First-principles data

Q: What does r2SCAN+rVV10 + transition-state theory with a kT/h prefactor give for a Si dangling bond (backed by three O) near the interface of nitrided SiO2 on Si0.75Ge0.25(110) strained to Si (6.1 Å into the amorphous SiO2 from interface 1, total charge 0, reaction: Si• + H2 → Si-H + H) (remark: one path at one site in one model; the same calculation in HSE06 missed its lab check)?
A: The log10(k_f/s⁻¹) with zero-point energy correction at 125 °C is 8.6 and the log10(k_f/s⁻¹) with zero-point energy correction at 400 °C is 10.6.

Q: What does r2SCAN+rVV10 + transition-state theory with a kT/h prefactor give for an O vacancy near the interface of SiO2 on the ±c polar faces of 4H-SiC (0.4 Å into the amorphous SiO2 from interface 2, the C face, (000-1), of 4H-SiC against SiO2, total charge 0, reaction: Si-C + H2O → Si-OH + H-C) (remark: one path at one site in one model; not checked against measurements)?
A: The log10(k_f/s⁻¹) with zero-point energy correction at 125 °C is 10.2, the log10(k_f/s⁻¹) with zero-point energy correction at 400 °C is 11.6, the log10 of the ZPE-corrected reverse rate constant in s⁻¹ at 125 °C is -26.7 and the log10 of the ZPE-corrected reverse rate constant in s⁻¹ at 400 °C is -10.3.